Calculated properties

[r2SCAN meta-GGA] amorphous InGaZnO4 (cooled at 3 K/ps), In atom (bonded to 6 O; 3.88 Å from the defect) at an O vacancy holding two H (charge +2; as one H on metal and a hydroxyl; the missing O was bonded to 2 In and 1 Zn; nearest metals In at 2.1 Å, Zn at 2.1 Å, In at 2.2 Å, Ga at 2.9 Å and Zn at 3.4 Å) (remark: such values missed their lab check, which had only other elements; a learned potential made the glass): ¹¹⁵In NQCC (C_Q) = 206 MHz, asymmetry ηQ of the quadrupole coupling tensor = 0.40